{"formula": "MnRh2Ga", "sg": "Fm-3m, cubic", "case": "tetrahedral magnetic structure", "xc": "GGA-PBEsol", "magnetization M [μB/atom]": 0.00}
{"formula": "CsOsF6 (cesium hexafluoroosmate(V))", "sg": "R-3m, rhombohedral", "case": "[1-100] axis strained uniaxially by +1%", "xc": "AM05", "magnetization M [μB/atom]": 0.38}
{"formula": "TaFeNi2", "sg": "P4/mmm, tetragonal", "xc": "BEEF-vdW", "magnetization M [μB/atom]": 0.21}
{"formula": "MnPd3Ni4", "sg": "I4/mmm", "xc": "PBEsol+SOC", "magnetization M [μB/atom]": 0.85}
{"formula": "Cd3MnS3Se", "sg": "P4/mmm", "xc": "HSE", "remark": "not the ground state", "magnetization M [μB/atom]": 0.62}
{"formula": "MgVO3", "sg": "Cmcm, orthorhombic", "case": "(010) in-plane biaxial strain of -1%", "xc": "DSH", "magnetization M [μB/atom]": 0.20}
{"formula": "CsMnF6", "sg": "R-3m, rhombohedral", "case": "in the CsReF6 lattice", "xc": "GGA-PBEsol", "magnetization M [μB/atom]": 0.25}
{"formula": "CoGeO3 (cobalt metagermanate)", "sg": "R32, rhombohedral", "case": "alternating spin-up and spin-down (10-10) planes", "xc": "HSE", "magnetization M [μB/atom]": 0.00}